DFT results

1. amorphous SiO2 with 4.1 OH per nm², band of the bend of OH bonded to Si (mixed with the motion of the slab's own bonds; Si-O stretch of OH bonded to Si; the 2nd highest in wavenumber of 3 such; one mode per cell) at the reacting site before the step O-H* + SiMe3(NMe2) → O-SiMe2(NMe2)* + CH4, 1.5 nm² cell: r²SCAN+rVV10 (remark: one small patch, and a learned potential made the glass; less sure, as it couples to atoms that were held) share of the named motion in the band 59 %